First-principles data

Q: What does HSE give for a Cu substitutional in germanium-I (at the measured lattice, charge 0, spin 1/2, about Cs symmetry, nucleus: Ge with 1 Cu at 2.30 Å and 3 Ge at 2.45 Å, 2.3 Å from the atom with the most spin) (remark: probably depends on the cell's size; sensitive to the k-mesh; rough, as it's sensitive to the k-mesh; the isotropic part lacks core polarization)?
A: The isotropic hyperfine coupling A$_{iso}$ of the ⁷³Ge nucleus is 4.99 MHz and the uniaxial part (A∥ − A$_{iso}$)/2 of the Ge-73 hyperfine tensor is 0.23 MHz.